Q: What does r2SCAN+rVV10 give for La4CaAs5 [Immm]?
A: The electric field gradient Vzz at Ca is -0.29 ×10²¹ V/m², the EFG asymmetry parameter η at the Ca site is 0.86, the absolute value of the nuclear quadrupole coupling constant of calcium is 0.287 MHz and the Ca NQR frequency ν_NQR (highest line) is 0.057 MHz.